First-principles data

Crystal & Case & Functional & Proportion of Nb 4d character in the extra electron's orbital in the optimised anion structure [%] & Proportion of Cl 3p character in the extra electron's orbital in the optimised anion structure [%] & Contribution from outside the free atoms' occupied shells to the extra electron's orbital in the optimised anion [%] & r$_{rms}$ of the extra electron's orbital in the relaxed anion [angstrom] \\
\hline
gaseous Nb(tBu)Cl4 & name: (tert-butyl)tetrachloroniobium & ωB97M-V//ωB97X-D3(BJ) & 73 & 20 & 6 & 1.6 \\